Computed values

When the reaction AsH3(g) → AsH2* + H* (dissociative adsorption) at the two atoms of one dimer (bare Si and bare Si) on adsorbate-free Si(001)-(2×1) strained biaxially by −3.0% in the surface plane (2.22 nm² surface cell) is calculated with HSE06-D3(BJ)//r2SCAN+rVV10 (remark: not checked against measurements), the adsorption energy before reaction (negative if bound) is -1.25 eV and the overall reaction energy, from the separated reactants to the product is -2.56 eV.